Computed values

2H-NbS₂, (0001) slab by r²SCAN (remark: on (0001), next to S) → DFT-r2SCAN energy of side-by-side H₂ dissociation products 1.15 eV
YPdSb (Pnma), (210) surface by r²SCAN (remark: on (210), next to Pd and Y) → DFT-r2SCAN energy of side-by-side H₂ dissociation products -0.11 eV
RaNiC₂ (P4/nmm), (100) slab by r²SCAN (remark: on (100), next to Ni) → DFT-r2SCAN energy of side-by-side H₂ dissociation products -0.63 eV
CeSi (Cmcm), (010) slab by r²SCAN (remark: on (010), next to Ce) → DFT-r2SCAN energy of side-by-side H₂ dissociation products -1.00 eV
SrReO₄ (I4₁/a), (001) slab by r²SCAN (remark: on (001), next to O and Re) → DFT-r2SCAN energy of side-by-side H₂ dissociation products 0.64 eV
In₇AlSb₈ (F4̄3m), (110) slab by r²SCAN (remark: on the In3AlSb4 side of (110), nearest to Al and Sb) → DFT-r2SCAN energy of side-by-side H₂ dissociation products 0.24 eV
Pt₈Cu₇In₃ (Cmmm), (331) slab by r²SCAN (remark: on (331), next to Cu and Pt) → DFT-r2SCAN energy of side-by-side H₂ dissociation products -0.91 eV
TiV₄MoO₉ (P321), (011̄2) slab by r²SCAN (remark: on the second side of (01−12), next to Mo and O) → DFT-r2SCAN energy of side-by-side H₂ dissociation products -0.55 eV
Lu₂TlB₃ (P3̄m1), (0001) slab by r²SCAN (remark: on the Lu side of (0001), next to Lu) → DFT-r2SCAN energy of side-by-side H₂ dissociation products -2.14 eV
ZrTiSn₄ (F222), (311) slab by r²SCAN (remark: on the TiSn2 side of (311), next to Sn and Ti) → DFT-r2SCAN energy of side-by-side H₂ dissociation products -0.10 eV
Ba₆OSe₂F₆ (P3̄1m), (21̄1̄1) slab by r²SCAN (remark: on (2−1−11), next to Ba and O) → DFT-r2SCAN energy of side-by-side H₂ dissociation products -0.75 eV
Y₆PtTe₅ (P3̄m1), (011̄4) slab by r²SCAN (remark: on (01−14), next to Pt and Y) → DFT-r2SCAN energy of side-by-side H₂ dissociation products -0.89 eV
Pr13In4As10 (Immm), (001) surface by r²SCAN (remark: on the Pr side of (001), next to Pr) → DFT-r2SCAN energy of side-by-side H₂ dissociation products -1.10 eV
Ni₂GaAlSi (P3m1), (011̄1) slab by r²SCAN (remark: on the Al side of (01−11), next to Al and Ni) → DFT-r2SCAN energy of side-by-side H₂ dissociation products -0.18 eV
Ti5Si4 (P41212), (110) surface by r²SCAN (remark: on (110), next to Si and Ti) → DFT-r2SCAN energy of side-by-side H₂ dissociation products -1.40 eV
Ba₃O₂Te (Immm), (010) slab by r²SCAN (remark: on (010), next to Ba and O) → DFT-r2SCAN energy of side-by-side H₂ dissociation products -0.97 eV
ThCoGe2 (Cmcm), (061) surface by r²SCAN (remark: on (061), next to Co) → DFT-r2SCAN energy of side-by-side H₂ dissociation products -0.15 eV
K₂ZnSnO₄ (I4̄), (100) slab by r²SCAN (remark: on (100), next to O and Zn) → DFT-r2SCAN energy of side-by-side H₂ dissociation products -0.68 eV
YNiGe₂ (Cmcm), (131) slab by r²SCAN (remark: on (131), next to Ni and Y) → DFT-r2SCAN energy of side-by-side H₂ dissociation products -0.28 eV
Ni₃Ga₃Al (Ia3̄d), (110) slab by r²SCAN (remark: on the Ni3Ga2Al2 side of (110), next to Al and Ni) → DFT-r2SCAN energy of side-by-side H₂ dissociation products -0.74 eV
Sc5Ir2Ga5 (Immm), (130) surface by r²SCAN (remark: on (130), nearest to Ga) → DFT-r2SCAN energy of side-by-side H₂ dissociation products -0.68 eV
Zn38PtGeTe40 (Pm), (010) surface by r²SCAN (remark: on the Zn2PtGeTe4 side of (010), next to Pt) → DFT-r2SCAN energy of side-by-side H₂ dissociation products -0.59 eV
Mg₉Ni₄Cu₅Sb₉ (I4̄m2), (100) slab by r²SCAN (remark: on (100), next to Ni) → DFT-r2SCAN energy of side-by-side H₂ dissociation products -0.42 eV
HoGa₂ (Imma), (112) slab by r²SCAN (remark: on (112), next to Ga and Ho) → DFT-r2SCAN energy of side-by-side H₂ dissociation products -0.37 eV
Ca₄(CN₂)N₂ (P2/m), (112̄) slab by r²SCAN (remark: on (11−2), next to Ca and N) → DFT-r2SCAN energy of side-by-side H₂ dissociation products -1.58 eV
MoGaAl (Cmcm), (010) surface by r²SCAN (remark: on (010), next to Mo) → DFT-r2SCAN energy of side-by-side H₂ dissociation products -0.14 eV
Pa₂GeSe (I4₁/amd), (001) slab by r²SCAN (remark: on (001), next to Ge and Pa) → DFT-r2SCAN energy of side-by-side H₂ dissociation products -0.17 eV
MgNiPdIn (F4̄3m), (110) slab by r²SCAN (remark: on (110), next to Ni) → DFT-r2SCAN energy of side-by-side H₂ dissociation products -0.54 eV
Li4MgO3 (Pbcn), (100) surface by r²SCAN (remark: on (100), next to Li and O) → DFT-r2SCAN energy of side-by-side H₂ dissociation products -0.01 eV
LiScCo₂Sn₂ (P3̄m1), (0001) slab by r²SCAN (remark: on (0001), next to Co and Sc) → DFT-r2SCAN energy of side-by-side H₂ dissociation products 0.12 eV
PbPdO₂ (Imma), (100) slab by r²SCAN (remark: on (100), next to O and Pb) → DFT-r2SCAN energy of side-by-side H₂ dissociation products 0.14 eV
PtCu₈ (I4/mmm), (301) slab by r²SCAN (remark: on (301), next to Cu and Pt) → DFT-r2SCAN energy of side-by-side H₂ dissociation products -0.89 eV